Simulation summary

Fe2Pd6Au (Fmmm), no spin
functional: DFT-r2SCAN
density of states within about 0.4 eV of the Fermi level: 1.662 states/eV per atom

Ti8SiC3 (R-3m)
functional: r2SCAN+rVV10
density of states within about 0.4 eV of the Fermi level: 0.657 states/eV per atom

Hf2Nb3MoN6 (Amm2), -3% biaxial strain in the (001) plane, other dimensions held
functional: DFT-r2SCAN
density of states within about 0.4 eV of the Fermi level: 0.320 states/eV per atom
energy relative to the unstrained cell: 49.99 meV/atom
mean in-plane stress, positive in tension: -26.20 GPa

Fe3B (I-42m), +1.5% biaxial strain in the (001) plane
functional: DFT-PBEsol
density of states within about 0.4 eV of the Fermi level: 0.883 states/eV per atom
spin polarisation near the Fermi level: 1.20 %
largest spin moment on one atom: 1.915 μB
energy relative to the unstrained cell: 6.047 meV/atom
mean in-plane stress, positive in tension: 6.944 GPa

Ta2TiSiC4 (P3m1), P3m1 configuration, 40% heteroatomic pairs
functional: DFT-r2SCAN
density of states within about 0.4 eV of the Fermi level: 0.374 states/eV per atom

CoAuCu4Sn6 (P-3m1)
functional: TM
density of states within about 0.4 eV of the Fermi level: 0.434 states/eV per atom

In5AlN4P2 (P3m1), +2% uniaxial strain along [11-20]
functional: DFT-HSE06
density of states within about 0.4 eV of the Fermi level: 0.054 states/eV per atom

CoNi7Si2Ge2 (Pm)
functional: DFT-r2SCAN
density of states within about 0.4 eV of the Fermi level: 0.438 states/eV per atom

NbW3S4Te4 (Pm)
functional: rev-vdW-DF2
density of states within about 0.4 eV of the Fermi level: 0.315 states/eV per atom

ZrNbCAs (P-3m1), (10-10) in-plane biaxial strain of +2.4%
functional: DFT (LDA)
density of states within about 0.4 eV of the Fermi level: 0.392 states/eV per atom

Hf3Ge3S2Se10 (Cm)
functional: rev-vdW-DF2
density of states within about 0.4 eV of the Fermi level: 0.267 states/eV per atom

C10H6As4O4 (Fmmm), (001) in-plane biaxial strain of +1.2%
functional: rVV10
density of states within about 0.4 eV of the Fermi level: 0.068 states/eV per atom
energy relative to the unstrained cell: 0.156 meV/atom
mean in-plane stress, positive in tension: 0.131 GPa

PuCu2Si2 (I4/mmm)
functional: DFT-PBEsol
density of states within about 0.4 eV of the Fermi level: 1.353 states/eV per atom
largest spin moment on one atom: 4.806 μB

RuNiCu9Al (P3m1)
functional: DFT-PBEsol
density of states within about 0.4 eV of the Fermi level: 0.626 states/eV per atom

IrCr2SbO8 (Cmmm), +1.5% uniaxial strain along [001]
functional: DFT (LDA)
density of states within about 0.4 eV of the Fermi level: 0.291 states/eV per atom
spin polarisation near the Fermi level: 64.93 %
largest spin moment on one atom: 2.266 μB

Sc3SnO2 (P63/mmc), on the lattice of Sc3SnN2
functional: DFT (LDA)
density of states within about 0.4 eV of the Fermi level: 0.502 states/eV per atom

trigonal iron thiogallate, ferromagnetic (10-10) sheets with alternating magnetization
functional: SOGGA11
density of states within about 0.4 eV of the Fermi level: 0.519 states/eV per atom
largest spin moment on one atom: 3.110 μB

Zr3NbAl2C2 (P-3m1)
functional: rMGGAC
density of states within about 0.4 eV of the Fermi level: 0.337 states/eV per atom

Ir6CdAl5 (Cmmm)
functional: MS-B86bl
density of states within about 0.4 eV of the Fermi level: 0.156 states/eV per atom

Fe2CoMn3 (P2/m), (010) in-plane biaxial strain of -1.5%
functional: PBEsol+SOC
density of states within about 0.4 eV of the Fermi level: 1.285 states/eV per atom
largest spin moment on one atom: 1.123 μB
largest orbital moment on one atom, in size: 0.011 μB

Hf2TiPd2Ni2Sb4 (Pm)
functional: DFT-HSE06
density of states within about 0.4 eV of the Fermi level: 0.224 states/eV per atom

Ga3B3As4Bi2 (P3m1)
functional: rSCAN
density of states within about 0.4 eV of the Fermi level: 0.206 states/eV per atom

Pd3PtNi6 (Cm), Cm order with 41% unlike pairs
functional: HISS
density of states within about 0.4 eV of the Fermi level: 0.261 states/eV per atom
spin polarisation near the Fermi level: -21.54 %
largest spin moment on one atom: 1.377 μB

Mg5CrNi2O8 (P4/mmm)
functional: r2SCAN+rVV10
density of states within about 0.4 eV of the Fermi level: 0.144 states/eV per atom
spin polarisation near the Fermi level: -53.56 %
largest spin moment on one atom: 3.090 μB